First-principles data

Crystal & Space group & Theory & Result \\
\hline
T′-Sm2CuO4 & I4/mmm & r²SCAN+U & largest sphere-integrated spin magnetic moment (4f moments omitted) 0.56 μ_B \\
triclinic ZrFeF$_6$ & P$\bar{1}$ & r²SCAN+U & Θ$_{CW}$ -4.7 K \\
AgNbSe2 & P63/mmc & r2SCAN & heat of formation -0.7 eV atom⁻¹ \\
monoclinic CdBiO$_2$At & P2$_1$/m & r²SCAN+rVV10 & energy separation between the two highest valence bands 0.13 eV \\